Simulation summary

We ran HSE06 on In_P point defect near the interface of a coherent In0.5Ga0.5As epilayer on InP(001) (5.2-Å depth into InP relative to interface 1, bonded to 4 In atoms) (remark: one site in one model; this method missed its lab check) and found that its isotropic In-115 hyperfine coupling constant of the atom with the largest spin density, charge state +1 is -183.6 MHz.